{"compound": "Sc2CuSi3", "space_group": "No. 69", "system": "(111) slab", "method": "RPBE", "adsorption energy of atomic nitrogen at the GGA-RPBE level [eV]": -0.83}
{"compound": "BaSiP2", "space_group": "No. 15", "method": "r2SCAN+rVV10", "net spin moment [μ_B/atom]": 0.00}
{"compound": "realgar (As4S4)", "space_group": "No. 14", "system": "Pb_As", "method": "the study of a defect (r2SCAN+rVV10, against HSE06's band edges)", "defect formation energy E_f (EF at midgap, most favorable chemical potentials) [eV]": 1.06}
{"compound": "C49 TiSi2", "space_group": "Cmcm", "system": "dilute Pb solute", "method": "DFT (r2SCAN)", "ΔH_sol(Pb) [eV]": 2.50, "heat of solution of lead at its solubility limit [eV]": 2.50, "relaxation volume of the Pb solute [Å3]": 14.0}
{"compound": "rock-salt PbPo", "method": "DFT (r2SCAN)", "calculated density [g/cm3]": 9.33, "energy relative to competing phases [meV/atom]": -159, "cohesive energy [eV per atom]": 2.85, "lab value": "density 9.6 g/cm³ (halite)"}
{"compound": "MgZn2S3", "space_group": "No. 36", "method": "the study of doping limits (r2SCAN, against HSE06's band edges)", "depth of the n-type pinning level below the bottom of the conduction band [eV]": 0.28, "p-type Fermi level limit above Ev [eV]": -0.03, "higher of the two doping limits, each measured into the gap from its band edge [eV]": 0.28}
{"compound": "Sc4TiN5", "space_group": "No. 12", "method": "DFT (r2SCAN)", "ΔEf [eV per atom]": -2.14}
{"compound": "Sr16Ge7RuO32", "space_group": "No. 1", "method": "r2SCANh", "mean atomic volume [Å³ per atom]": 14.9}
{"compound": "Mn7GaN2", "space_group": "No. 123", "method": "DFT (r2SCAN)", "remark": "the magnetic order is undecided", "largest local moment [μB]": 4.20, "magnetic polarization J [T]": 0.92, "abs(P(EF)) [%]": 45, "energy advantage of parallel spin alignment over the best alternative arrangement [meV per magnetic atom]": -96, "lab value": "Mn3.5Ga0.5N (alloy, perovskite, Pm-3m): saturation moment per atom 0.143 μB (0 K)"}
{"compound": "Ba3Al3N5", "space_group": "No. 2", "method": "DFT (r2SCAN)", "calculated density [g/cm3]": 5.25, "energy relative to competing phases [meV/atom]": 42, "cohesive energy [eV per atom]": 4.89}
{"compound": "Fe5B6", "space_group": "No. 65", "system": "(131) slab", "method": "r2SCAN+rVV10", "surface formation energy [J/m^2]": 2.15}
{"compound": "Ba9Y2Si6O24", "space_group": "No. 148", "method": "r2SCAN+rVV10", "remark": "with most of the surface rearranged", "degree of elongation of the equilibrium particle shape": 1, "flatness of the equilibrium crystal shape": 1.13, "Wulff area fraction of the main facet family [%]": 53, "average surface energy γ_avg of the Wulff particle [J/m^2]": 1.09, "formation energy of a 5-nanometer particle [eV per atom]": -3.253}
{"compound": "GaSb", "method": "DD-r2SCANH with spin-orbit coupling", "DD-r²SCANH direct–fundamental gap difference Eg,dir − Eg [eV]": 0.00}
{"compound": "Sr2GeTe2S2", "space_group": "No. 11", "method": "r2SCAN+rVV10", "net spin moment [μ_B/atom]": 0.00}
{"compound": "NaCuTe2", "space_group": "P4/nmm", "system": "(102) surface", "method": "DFT (r2SCAN)", "surface formation energy [J/m^2]": 0.25}
{"compound": "HfSnO4", "space_group": "No. 13", "method": "DFT (r2SCAN)", "average surface energy γ_avg of the Wulff particle [J/m^2]": 1.477, "Wulff area fraction of the main facet family [%]": 29, "flatness of the equilibrium crystal shape": 1.05, "degree of elongation of the equilibrium particle shape": 1.09, "sphericity of the Wulff shape": 0.93, "formation energy of a 5-nanometer particle [eV per atom]": -2.662}